Computed values

| Formula | Symmetry | Method | Local orbital moment on Mn for spin quantisation along the c axis [Bohr magnetons] | Local orbital moment on Ga for spin quantisation along the c axis [Bohr magnetons] | Orbital magnetic moment of manganese with spins along the a axis [Bohr magnetons] | Orbital magnetic moment of gallium with spins along the a axis [Bohr magnetons] |
|---|---|---|---|---|---|---|
| Mn2PtGa | P4/mmm | r2SCAN + SOC | 0.021 | 0.007 | 0.028 | 0.000 |